DD-r2SCANH predicts that Al5As3Se3 (Pmm2) (external pressure of 1.5 GPa) has a calculated direct gap E_g,dir of 2.290 eV.
PBEsol+D3(BJ) predicts that C25H20BrNO3 (P1) has a calculated direct gap E_g,dir of 3.045 eV.
PBEsol0 predicts that sulphur (C2/c) (external pressure of 4 GPa) has a calculated direct gap E_g,dir of 3.738 eV.
HSE06+D3 predicts that CFN (Imm2) (external pressure of 2 GPa) has a calculated direct gap E_g,dir of 7.691 eV and a hole effective mass m_h* harmonically averaged over directions of 2.838 m_e.
GW (G0W0@HSE06) predicts that Cs3RhCl6 (R-3) has a calculated direct gap E_g,dir of 5.028 eV.
DFT-HSE06 gives Mg2Cd2HgTe5 (Cm) (+2% biaxial strain in the (001) plane, other dimensions held) a calculated direct gap E_g,dir of 1.587 eV.
DFT-PBEsol predicts that GaCa2AgTe4 (I-42m) has a calculated direct gap E_g,dir of 1.297 eV.
GW (G0W0@r2SCAN) predicts that GaIn2BNP3 (P1) (biaxially strained by +2% in the (010) plane) has a calculated direct gap E_g,dir of 0.671 eV.